Computed values

1. S substituting for Si at the coincidence interface of C54 TiSi2(001) with N-terminated wurtzite AlN(000-1), one solute atom per 0.79 nm², matched at 4:9 surface cells, rotated by 0.1°, AlN strained by 2.5% and 1.9%, with a the shortest axis and c the longest: r2SCAN (remark: not checked against measurements; an idealized interface, with no sites tried inside the AlN; may depend strongly on the coverage; the conductor would break within itself first; the fracture surfaces are metastable) free-surface segregation energy from a substitutional site in bulk TiSi2 (negative if bound), solute on the TiSi2 fracture surface -2.36 eV